First-principles data

We ran DFT-PBEsol on TmZnAl [P63/mmc] and found that its lattice constant a is 4.484 Å, its lattice constant c is 6.826 Å, its density is 7.302 g/cm³ and its mean distance to the nearest neighbour is 2.759 Å.

When triclinic C16H12N8Se2 [P-1] is calculated with HSE06+D3, the lattice constant a is 5.593 Å, the lattice constant b is 7.802 Å, the lattice constant c is 9.831 Å, the density is 1.909 g/cm³, the mean distance to the nearest neighbour is 1.193 Å and the shortest distance from H to its first shell of neighbours is 1.026 Å.

We ran DFT-r2SCAN on Cu2STe [R3m] (at 3 GPa) and found that its lattice constant a is 3.705 Å, its lattice constant c is 60.08 Å, its density is 6.000 g/cm³, its mean distance to the nearest neighbour is 2.296 Å, its shortest distance from S to its first shell of neighbours is 2.172 Å and its longest distance from S to its first shell of neighbours is 2.245 Å.

We ran DFT-r2SCAN on MgPd4O8 [R-3m] and found that its lattice constant a is 6.146 Å, its lattice constant c is 14.80 Å, its density is 5.947 g/cm³, its mean distance to the nearest neighbour is 2.037 Å, its shortest distance from Mg to its first shell of neighbours is 2.120 Å and its longest distance from Mg to its first shell of neighbours is 2.120 Å.

We ran DFT-PBEsol on Co4Ni3Cu [P2/m] (-1% uniaxial strain along [010]) and found that its lattice constant a is 4.306 Å, its lattice constant b is 2.415 Å, its lattice constant c is 8.145 Å, its density is 9.450 g/cm³, its mean distance to the nearest neighbour is 2.415 Å and its shortest distance from Ni to its first shell of neighbours is 2.415 Å.

When tetragonal LaMnAl6 [P4/mmm] (AFM, alternating (001) planes) is calculated with DFT-r2SCAN, the lattice constant a is 4.250 Å, the lattice constant c is 8.672 Å, the density is 3.771 g/cm³ and the mean distance to the nearest neighbour is 2.651 Å.

We ran DFT-HSE06 on Ge4SeTe3 [Pm] (at 4 GPa) and found that its lattice constant a is 4.142 Å, its lattice constant b is 8.082 Å, its lattice constant c is 5.806 Å, its density is 6.431 g/cm³, its mean distance to the nearest neighbour is 2.693 Å and its shortest distance from Ge to its first shell of neighbours is 2.590 Å.

When monoclinic SiH2Br2 [C2/c] (at 4 GPa) is calculated with HSE06+D3, the lattice constant a is 12.74 Å, the lattice constant b is 4.108 Å, the lattice constant c is 14.42 Å, the density is 3.586 g/cm³, the mean distance to the nearest neighbour is 1.757 Å and the shortest distance from Br to its first shell of neighbours is 2.202 Å.

When Ag2PbSiO4 [I-4] is calculated with DFT-HSE06, the lattice constant a is 6.163 Å, the lattice constant c is 6.146 Å, the density is 7.326 g/cm³, the mean distance to the nearest neighbour is 1.940 Å, the shortest distance from Pb to its first shell of neighbours is 2.450 Å and the longest distance from Pb to its first shell of neighbours is 2.450 Å.

We ran r²SCAN+D3(BJ) on monoclinic AgSe2O5 [C2/c] and found that its lattice constant a is 12.31 Å, its lattice constant b is 5.577 Å, its lattice constant c is 7.439 Å, its density is 4.797 g/cm³, its mean distance to the nearest neighbour is 1.754 Å and its β of the conventional cell is 110.4 °.

When cubic MgHfNi4 [F-43m] is calculated with DFT-r2SCAN, the lattice constant a is 6.770 Å, the density is 9.365 g/cm³, the mean distance to the nearest neighbour is 2.523 Å, the shortest distance from Mg to its first shell of neighbours is 2.806 Å and the longest distance from Mg to its first shell of neighbours is 2.932 Å.

When BrI [Cmcm] (started as Cmc21) is calculated with rev-vdW-DF2 (remark: doubtful), the lattice constant a is 7.044 Å and the lattice constant b is 4.770 Å.

When tetragonal InAlP2 [P-4m2] (uniaxial strain ∥ [001]: +1%) is calculated with DFT-PBEsol, the lattice constant a is 3.993 Å, the lattice constant c is 5.725 Å, the density is 3.706 g/cm³, the mean distance to the nearest neighbour is 2.423 Å, the shortest distance from P to its first shell of neighbours is 2.387 Å and the longest distance from P to its first shell of neighbours is 2.530 Å.

We ran DFT-r2SCAN on cubic Cr6AlP [Pm-3] and found that its lattice constant a is 4.493 Å, its density is 6.774 g/cm³ and its mean distance to the nearest neighbour is 2.261 Å.

We ran DFT-r2SCAN on tetragonal Nb5Mo3 [P4/mmm] (uniaxial strain ∥ [001]: -2.4%) and found that its lattice constant a is 3.252 Å, its lattice constant c is 12.70 Å, its density is 9.297 g/cm³, its mean distance to the nearest neighbour is 2.769 Å, its shortest distance from Nb to its first shell of neighbours is 2.761 Å and its longest distance from Nb to its first shell of neighbours is 3.252 Å.

We ran DFT-r2SCAN on tetragonal La2Pd2Tl [P4/mbm] and found that its lattice constant a is 8.008 Å, its lattice constant c is 3.910 Å, its density is 9.206 g/cm³, its mean distance to the nearest neighbour is 2.951 Å, its shortest distance from Pd to its first shell of neighbours is 2.830 Å and its longest distance from Pd to its first shell of neighbours is 3.166 Å.

We ran DFT-r2SCAN on hexagonal Ti5Pb3 [P63/mcm] (uniaxial strain ∥ [0001]: +1.2%) and found that its lattice constant a is 8.157 Å, its lattice constant c is 5.594 Å, its density is 8.871 g/cm³, its mean distance to the nearest neighbour is 2.786 Å, its shortest distance from Pb to its first shell of neighbours is 2.782 Å and its longest distance from Pb to its first shell of neighbours is 3.326 Å.

We ran r²SCAN+D3(BJ) on trigonal W2SSeTe2 [P3m1] and found that its lattice constant a is 3.379 Å, its lattice constant c is 13.46 Å, its density is 9.157 g/cm³ and its mean distance to the nearest neighbour is 2.561 Å.

Experiment gives Ta2N (P-31m) a = 5.255, c = 4.919 Å (trigonal). Experiment gives Ta2N (hexagonal, P63/mmc) a density of 15600 kg/m³. We ran DFT-r2SCAN on hexagonal Ta2N [P-31m] and found that its lattice constant a is 5.290 Å, its lattice constant c is 4.932 Å, its density is 15.66 g/cm³, its mean distance to the nearest neighbour is 2.146 Å, its shortest distance from Ta to its first shell of neighbours is 2.142 Å and its longest distance from Ta to its first shell of neighbours is 2.161 Å.

We ran DFT-r2SCAN on ScBiS2 [C2/c] and found that its lattice constant a is 16.94 Å, its lattice constant b is 3.685 Å, its lattice constant c is 6.394 Å, its density is 5.334 g/cm³, its mean distance to the nearest neighbour is 2.611 Å and its β of the conventional cell is 97.19 °.

When trigonal NiAgPd2In2 [P3m1] (-2% equibiaxial strain in (11-20)) is calculated with DFT-r2SCAN, the lattice constant a is 4.446 Å, the lattice constant c is 5.456 Å, the density is 10.62 g/cm³, the mean distance to the nearest neighbour is 2.649 Å, the shortest distance from Ag to its first shell of neighbours is 2.687 Å and the longest distance from Ag to its first shell of neighbours is 3.155 Å.

We ran DFT-r2SCAN on tetragonal LiMgRh8Zn2Ga4 [I4/mmm] and found that its lattice constant a is 5.976 Å, its lattice constant c is 12.01 Å, its density is 9.792 g/cm³ and its mean distance to the nearest neighbour is 2.583 Å.

We ran DFT-r2SCAN on monoclinic CdHgZn6Te8 [Cm] (uniaxial strain ∥ [010]: -3%) and found that its lattice constant a is 30.16 Å, its lattice constant b is 4.255 Å, its lattice constant c is 7.678 Å, its density is 6.015 g/cm³, its mean distance to the nearest neighbour is 2.664 Å and its shortest distance from Cd to its first shell of neighbours is 2.772 Å.

When orthorhombic MoCoGe [Pnma] (at 2 GPa) is calculated with DFT-r2SCAN, the lattice constant a is 6.104 Å, the lattice constant b is 3.685 Å, the lattice constant c is 6.984 Å, the density is 9.620 g/cm³, the mean distance to the nearest neighbour is 2.386 Å and the shortest distance from Mo to its first shell of neighbours is 2.563 Å.